When the U2SbAsSe2 (010) surface (P21/m, monoclinic) (6.0 Å film) is calculated with r2SCAN, the work function Φ is 4.3 eV.
When the TiNb4Mo5 (110) surface (P4/mmm, tetragonal) (4.5 Å film) is calculated with r2SCAN+rVV10+SOC, the work function Φ is 4.5 eV.